DFT results

initially bare Mo(110), then modified (added F: 1.2 per nm²), recoil ejection of MoF from the surface, kick along the outward normal to the group MoF as a whole with ligands that it shared with its neighbours, which has 10 Mo-Mo and 2 F-Mo bonds to the surface and whose Mo lies 1.48 Å below the highest atom, 0.84 nm² cell at 0 K
functional: r2SCAN molecular dynamics
remark: not checked against measurements
outward E_kin of MoF after escape (estimate for 9.008 eV recoil): 0.18 eV
outward E_kin of MoF after escape (estimate for 12.39 eV recoil): 3.67 eV